Computed values

CPV3 (No. 62); r²SCAN; net spin moment: 0.0 μ_B/atom
LaYAl2O6 (R32); r²SCAN; net spin moment: 0.0 μ_B/atom
KCu2Cl4F (P-1); r²SCAN (remark: the magnetic order is undecided); net spin moment: 0.0 μ_B/atom
BiSb2Se5 (No. 164); r²SCAN+rVV10; net spin moment: 0.0 μ_B/atom